Simulation summary

- amorphous CaMgSi2O6, reaction Si-O + H2O → Si-OH + H-O of one molecule with one Si-O bond, at one 1.59 Å bond picked as typical, with the attacked Si bonded to 4 O, and the leaving O to 1 Si and 2 Ca at angles of 129° and 130° to the bond: transition-state theory on r²SCAN+rVV10 (remark: not checked against measurements; a learned potential made the glass; other bonds change too; the search is unsure in glasses with a metal; the highest of 2 saddles; includes the molecule's move from another atom, where it may react more easily; the attacked bond doesn't fully break; a higher saddle may lie on the way; no tunnelling or back reaction) intrinsic rate constant at 400 °C with the molecule in place at the bond (log10 of the value in s⁻¹) 0.6, intrinsic rate constant at 900 °C with the molecule in place at the bond (log10 of the value in s⁻¹) 6.2
- the gas-phase dissociation GeMe3I → GeMe2I + CH3: PBE0-D3(BJ)//ωB97X-D3(BJ) (remark: not checked against measurements) bond strength (BDE, 0 K) 3.24 eV
- B8Nb7Ru6 (#175), r2SCAN-relaxed structure: LAK specific Sharvin conductance, (0001) plane 0.460 ×10¹⁵ S/m², specific Sharvin conductance, (10-10) plane 0.211 ×10¹⁵ S/m², specific Sharvin conductance, (11-20) plane 0.209 ×10¹⁵ S/m², specific Sharvin conductance, (10-11) plane 0.440 ×10¹⁵ S/m²
- amorphous In-Ga-Zn-O (In:Ga:Zn = 3:1:1), O atom (bonded to 1 In and 2 Ga; 3.10 Å from the defect) at an O vacancy holding two H (charge 0; as two H on metals; the missing O was bonded to 3 In and 1 Ga; nearest metals Ga at 1.8 Å, In at 2.3 Å, In at 2.7 Å, In at 2.7 Å and In at 3.4 Å): r²SCAN (remark: not checked against measurements; a learned potential made the glass; with the core hole its sign may differ) ΔEB(O 1s, initial state) with respect to the pristine-film O average 0.04 eV, O 1s BE shift (initial state only, same atom, defective minus pristine) -0.16 eV
- fourth transition state in the aqueous cleavage of the Si-N bond of Si(NH2)F2-NH2 (a cluster model of silicon nitride) by F⁻, 3 further explicit waters, etchant at 1 mol/L, associative path; at this point: Si-F forms: B3LYP-D4/C-PCM Si-N bond distance (bond to the leaving group) 1.928 Å, abs(ν_imag) 148 cm^-1, Si-F distance (forming bond) 2.398 Å, ∠(incoming group···central atom–leaving group) 72 degrees
- surface reaction Al(C2H5)3Br(ads) + TaBr4(ads) → Al(C2H5)2Br(ads) + Ta(C2H5)Br4(ads) on Al-terminated Al3Ta(110): harmonic transition-state theory on r²SCAN+rVV10//rev-vdW-DF2 (remark: the same calculation in rev-vdW-DF2 missed its lab check on barriers; the barrier may be too low, as DFT didn't follow the whole path) log10(kf/s⁻¹) at 200 °C, per site at unit coverages -7.1, log10(kf/s⁻¹) at 300 °C, per site at unit coverages -3.7, log10(kf/s⁻¹) at 400 °C, per site at unit coverages -1.3, log10 kb (s⁻¹ per site, unit coverages) at 300 °C -1.4
- Ru_Al point defect in the uppermost plane of the Al-terminated (110) facet of γ-TiAl, planes indexed using the cell with four atoms: BEEF-vdW on rescaled rev-vdW-DF2 geometries (remark: the same calculation in rev-vdW-DF2 missed its lab check on pure metals) formation energy of substitutional Ru on the Al site (referenced to the elemental solids) 0.17 eV, energy change on moving the impurity to this site from an equivalent site 5.5 Å below the surface 0.35 eV
- amorphous Al2O3 with 7.2 OH per 100 Å² of surface, reaction GeH4 → GeH3* + H* (with the H going to the surface's O), supercell area of 1.11 nm²: optB88-vdW//r²SCAN+rVV10 (remark: r2SCAN+rVV10 missed its lab check on barriers; includes a surface proton's move; one patch of a glass that a learned potential made; the slab has a lower form) activation energy from the adsorbed state 1.55 eV
- amorphous InGaZnO4 with a low mass density of 4.75 g cm⁻³, O atom (bonded to 3 Ga; 2.65 Å from the defect) at an O vacancy holding two H (charge 0; as two H on metals; the missing O was bonded to 1 Ga and 2 Zn; nearest metals Ga at 1.8 Å, Zn at 2.0 Å, Zn at 2.8 Å, In at 2.9 Å and Ga at 3.7 Å): r²SCAN (remark: such values missed their lab check; a learned potential made the glass) C_Q (e²qQ/h) of ¹⁷O 4.61 MHz, ηQ 0.49
- gaseous dicarbonyl(cyclopentadienyl)(ethyl)ruthenium (RuCpEt(CO)2), Ru atom (bonded to 8 C), gas phase, single molecule: HSE06 ΔSCF on r²SCAN+rVV10 geometries (remark: its lab check passed, but lacked some of these elements; less sure for a transition metal in a compound) core-level Ru 3d5/2 binding-energy shift (relative to Ru bonded to 10 C in gaseous RuCp2) 1.43 eV
- Fe_S in free-standing monolayer 2H-WS2: HSE06 (remark: such sites, shapes and spins missed their lab check) total magnetic moment (spin only) in charge state +1 3 μ_B, dNN(Fe–W), q = +1 2.63 Å, q_Bader(Fe), charge state +1 0.49 e, dNN(Fe–W), q = 0 2.61 Å, q_Bader(Fe), charge state 0 0.46 e, total magnetic moment (spin only) in charge state -1 5 μ_B
- W (Im-3m), free-standing 1.65 nm diameter [111] nanowire, 37 atoms per repeat: PBEsol on rescaled r²SCAN geometries (remark: not checked against measurements) energy ΔE above the bulk crystalline phase (T = 0 K) 0.897 eV atom⁻¹, effective surface energy γ_eff at 0 K (excess energy per nominal area) 3.76 J/m²
- free pair of neutral molybdenum and indium atoms, lowest potential curve found, separated-atom asymptote set to zero: scalar-relativistic MP2 (remark: not checked against measurements) E_int at R = 0.9 Å 357.6 eV, E_int at R = 1 Å 227.4 eV, E_int at R = 1.1 Å 149.3 eV, E_int at R = 1.2 Å 99.78 eV, E_int at R = 1.3 Å 67.49 eV, E_int at R = 1.4 Å 45.08 eV
- Nb5P4Pd4 (#87), r2SCAN-relaxed structure: HSE06 specific Sharvin conductance, (001) plane 0.332 ×10¹⁵ S/m², specific Sharvin conductance, (100) plane 0.302 ×10¹⁵ S/m², specific Sharvin conductance, (110) plane 0.303 ×10¹⁵ S/m², specific Sharvin conductance, (101) plane 0.328 ×10¹⁵ S/m², specific Sharvin conductance, (111) plane 0.323 ×10¹⁵ S/m²
- net deposition reaction Ta(CH3O)5 (g) + 2⁄3 Si3H8 (g) -> TaSi2 (s) + 5 CO (g) + 61⁄6 H2 (g): optB88-vdW//rev-vdW-DF2 (remark: this method missed its lab check, putting depositions too far uphill) ΔE_elec of reaction 10.16 eV, Gibbs free energy of reaction at 200 °C and 1 bar partial pressure of each gas 0.19 eV, Gibbs free energy of reaction at 300 °C and 1 bar partial pressure of each gas -1.48 eV, Gibbs free energy of reaction at 400 °C and 1 bar partial pressure of each gas -3.15 eV
- O2 at the θ-TaN(0001) surface, fully NH-terminated on the next N sites, associative (non-dissociative) adsorption at 1.12 nm⁻²: rev-vdW-DF2 (remark: not checked against measurements; an idealized termination) Ead (negative values indicate attraction to the surface) -0.40 eV
- stepped Si(001)-(2×1) with rebonded SB steps, H-terminated except at the reaction site, reaction Si4H10(g) → Si2H5* + Si2H5* (dissociative adsorption) at two neighbouring rebonded atoms at a step's foot (bare Si and bare Si), surface supercell of 4.73 nm²: r²SCAN+rVV10 d(Si–Si) in the product, shorter of two new bonds 2.34 Å, final-state Si–Si bond length for the longer of the two newly formed bonds 2.36 Å
- the reaction CH2NH2* → CH2* + NH2* on Si-terminated MnP-type RhSi(011) (axes b < a < c): rev-vdW-DF2 (remark: this method missed its lab check) activation energy from the adsorbed reactant 0.85 eV
- loss of fluorine from Al(N(CH3)2)3F* to form Al(N(CH3)2)3* and F* on aluminum-terminated Al3Ti(110): r²SCAN+rVV10//rev-vdW-DF2 (remark: the same calculation in rev-vdW-DF2 missed its lab check) activation energy from the adsorbed reactant 0.58 eV
- gas-phase reaction SnH3(SMe) → SnH3 + SMe: a collision-limit estimate on CCSD(T)//PBE0-D3(BJ) (remark: not checked against measurements) log10 of the upper-bound first-order rate constant (s⁻¹) in the high-pressure limit at 200 °C -13.6, log10 of the upper-bound first-order rate constant (s⁻¹) in the high-pressure limit at 300 °C -8.1, log10 of the upper-bound first-order rate constant (s⁻¹) in the high-pressure limit at 400 °C -4.3
- MoSi2 (#139), C11b-type, [100] tensile test with a constant 2 GPa hydrostatic tensile preload, lateral and shear stresses relaxed, stress and strain zeroed at the preload: RPBE tensile stress (true) at 1% extension 3.33 GPa, tensile stress (true) at 2.5% extension 8.03 GPa, tensile stress (true) at 5% extension 15.1 GPa, tensile stress (true) at 7.5% extension 21.1 GPa, tensile stress (true) at 10% extension 26.3 GPa, tensile stress (true) at 12.5% extension 30.5 GPa
- zinc-blende InP (F-43m), O on P's site, net spin 0 μB at charge +1 and 1 μB at charge 0: DD-r²SCAN (+/0) charge transition level above the VBM 1.16 eV, (+/0) charge transition level below the CBM 0.32 eV
- wurtzite AlN with 4.17% Mg on the cation sublattice and 4.17% O on the anion sublattice, stress-free, Al46Mg2N46O2 SQS supercell, one configuration: HSE06 static dielectric constant perpendicular to c at fixed strain 7.68, static k value along c at fixed strain 9.21
- vacant Si site near the boundary between HfO2 and a Si(001) substrate, 0.3 Å into the Si from interface 1, the upper (001) face of Si against HfO2, at a site bonded to 2 O + 2 Si: TASK (remark: one site in one model; shallow levels aren't counted; includes a wider rearrangement of the stack) equilibrium charge state at EF = E_VBM of Si 0.00 e, charge state of lowest formation energy at the Si conduction band minimum -2 e
- Me-amd adsorbed on Al/Sc-terminated Al3Sc(111), Me-amd: N,N'-dimethylacetamidinate: RPBE//rev-vdW-DF2 (remark: the same calculation in rev-vdW-DF2 missed its lab check) formation energy relative to CH4(g), NH3(g) and H2(g) 5.03 eV
- hydroxylated monoclinic HfO2(-111), with 2.3 terminal OH and 2.3 bridging OH per nm², reaction HfCl4 → HfCl3* + Cl*, 1.31 nm² cell: optB88-vdW//r²SCAN+rVV10 (remark: not checked against measurements; other bonds change too) ΔE_rxn (separated reactants → adsorbed products) -2.60 eV
- organosilicate glass (SiCOH) with one methyl group to three Si (modelled as Si30C10O55H30), one NO molecule: transition-state theory on r²SCAN on r²SCAN+rVV10 geometries (remark: not checked against measurements; the glass is a bond-switching model; the search can miss sites where the gas takes an electron or reacts; uncertain by an order of magnitude or more; a real film may be far more permeable; in some cells the gas only turns or shifts at the saddle, or the top is approximate, as no saddle converged, or the barrier is only a lower bound for its path) log10 of the permeation coefficient in mol/(m·s·Pa) (low-pressure limit, 25 °C, median of 5 cells) -23.9, log10 of the permeation coefficient in mol/(m·s·Pa) (low-pressure limit, 200 °C, median of 5 cells) -20.6, log10 of the permeation coefficient in mol/(m·s·Pa) (low-pressure limit, 400 °C, median of 5 cells) -18.8
- wurtzite GaN (#186), hydrogen interstitial next to phosphorus substituting for nitrogen (H(i)–P(N)), charge +1, Cs symmetry, local vibrational mode: the 3rd highest of 6 found about its light atoms: PBEsol at r²SCAN's lattice (remark: the structure may be metastable in r2SCAN; may lie within the host's longitudinal optical band) harmonic frequency 736 cm^-1
- bare β-Ga2O3(010), O atom (in C2H3O2; bonded to C, and to Ga of the surface; one of 2 alike) of reacted acetic acid (split into C2H3O2 (on Ga) and H (on O)), coverage 0.73 per nm²: r²SCAN on r²SCAN+rVV10 geometries (remark: the surface is metastable, as it has a lower form; other products may be lower) Bader atomic charge q(O) in the electronic ground state -1.24 e, Q_Bader of O (final state, incl. core-hole charge) -0.72 e, increase in the adsorbate's Bader electron population with the core hole (an overestimate of the charge transfer) 0.21, initial-state O 1s CLS range over like atoms (max − min) 0.32 eV
- HfCl4 on Ge(100)-(2×1) with each dimer atom capped by a single H, associative (non-dissociative) adsorption at 0.78 nm⁻²: r²SCAN+rVV10 shortest bond from adsorbate Hf to surface H 2.32 Å, largest Hf-Cl bond length change upon adsorption 0.026 Å
- gas-phase reaction TiBr4 → TiBr3 + Br: a collision-limit estimate on ωB97M(2)//PBE0-D3(BJ) with Lindemann falloff (remark: not checked against measurements) log10 of the upper-bound first-order rate constant (s⁻¹) at 300 °C under 100 Pa of N2 -13.2
- B2 adsorbed on Ni/Si-terminated NiSi(111): RPBE//rev-vdW-DF2 (remark: the same calculation in rev-vdW-DF2 missed its lab check) ΔE_form (ref. BH3(g) and H2(g)) -0.90 eV